With r²SCAN+rVV10, we obtain for MgSiPoTe4 (space group I-4) a net magnetic moment μ of 0.00 μB/atom. With diffusion Monte Carlo on cohesion (with LDA's fixed nodes, against r²SCAN+rVV10), we obtain for Mg3SbN (space group Pm-3m) a DMC correction to the cohesive energy of -0.28 eV/atom. Calculations on K5I4Br (space group C2/m) with r²SCAN+rVV10 yield a cell volume per atom of 41.3 A^3/atom. With r²SCAN+U, we obtain for Ba4Cu3CrO8 (space group P42/mmc) a cell volume per atom of 15.3 A^3/atom. Calculations on NaScSe2 (space group P21/m) with DFT-r2SCAN (remark: the crystal is unstable) yield a reaction energy for release of solid selenium of 3.43 eV per Se atom. Calculations on ScTa3S6 (space group P6322) with DFT-r2SCAN yield a net magnetic moment μ of 0.00 μB/atom. With G0W0@r²SCAN (with r²SCAN's spin-orbit coupling added), we obtain for Li2MgSnSe4 (space group Pc) a theoretical G0W0+SOC direct band gap of 3.47 eV and a theoretical energy difference between the lowest direct and fundamental quasiparticle gaps (G₀W₀ including spin–orbit coupling) of 0.00 eV. Calculations on Mn4Ni3Be5 (space group P-6m2) with DFT-r2SCAN yield a crystal density of 5.73 g/cm³, a cohesion energy of 4.01 eV/atom and a DOS at the Fermi level of 0.53 per eV per atom. Calculations on Co(BF4)F3 (space group Cmm2) with r²SCAN+U yield a net magnetic moment μ of 0.00 μB/atom. Calculations on Tm3Lu3PtBi2 (space group P-62m) with DFT-r2SCAN (remark: 4f moments left out) yield a net magnetic moment μ of 0.41 μB/atom. Calculations on MnThI6 (space group P-31c) with r²SCAN+U+rVV10 yield a cell volume per atom of 41.2 A^3/atom. With r²SCAN+rVV10, we obtain for Rb2CuSbCl6 (space group Fm-3m) a crystal density of 3.55 g/cm³, an E_hull (compound itself excluded from the hull) of 19 meV/atom and a cohesion energy of 3.16 eV/atom. With PBE0, we obtain for potassium hexafluorophosphate (space group F-43m) a theoretical smallest valence-to-conduction band separation at the same k-point of 10.58 eV, a crystal density of 2.19 g/cm³ and an E_hull (compound itself excluded from the hull) of 8 meV/atom. Experimentally, KPF6 (phase not stated) has a density of 2.55 g/cm³ (298 K). Calculations on vanadium(III) oxyhydroxide (space group Pmn21) with r²SCAN+U+rVV10 yield a maximum atomic magnetic moment μ_max of 1.56 Bohr magnetons. With DFT-r2SCAN, we obtain for Li2TaNbO4 (space group C2) (no spin) a cell volume per atom of 9.4 A^3/atom. Calculations on Cs3Ag2AuBi2 (space group C2/m) with DFT-HSE06 yield a theoretical band gap of 1.52 eV.